We ran r2SCAN+rVV10//rev-vdW-DF2 on CH3F* → CH3* + F* on Al/Ru-terminated RuAl(110) (remark: the same calculation in rev-vdW-DF2 missed its lab check; the saddle is mainly another motion than the bond's breaking; the slab's lower magnetic state isn't used; further bonds break past the saddle) and found that its ETS − EIS, with the adsorbed reactant as initial state is 0.54 eV and its transition-state energy relative to the gas-phase reactant is 0.16 eV.

When BH3* → BH2* + H* on Mo(321) precovered with 10.8 F/nm² (slab cell with a surface area of 1.11 nm²) is calculated with rev-vdW-DF2 (remark: this method missed its lab check on clean surfaces' barriers; the layer rearranges into a higher form than its reference, and a lower one may exist), the ETS − EIS, with the adsorbed reactant as initial state is 0.25 eV.

We ran r2SCAN+rVV10//rev-vdW-DF2 on surface Al(CH3)2Cl splitting into Al(CH3)Cl and CH3, all adsorbed, on Al/Co-terminated CoAl(110) precovered with 6.6 Cl per nm² (slab cell with a surface area of 0.91 nm²) (remark: the same calculation in rev-vdW-DF2 missed its lab check on clean surfaces' barriers; the energy of spin polarization is rev-vdW-DF2's; an adsorbed state may be short-lived; the program warned about an electronic state; the layer rearranges into a higher form than its reference, and a lower one may exist; the slab's lower magnetic state isn't used) and found that its ETS − EIS, with the adsorbed reactant as initial state is 0.37 eV.

We ran RPBE//rev-vdW-DF2 on the elementary step CH3CH2I* → C2H5* + I* on CH2CHCH2-covered Ir(111) with 2.9 preadsorbed CH2CHCH2 per nm² (slab cell with a surface area of 1.03 nm²) (remark: the program warned about an electronic state; the layer rearranges into a higher form than its reference, and a lower one may exist; the reactant is unbound in this method, so this means little) and found that its ETS − EIS, with the adsorbed reactant as initial state is 0.67 eV.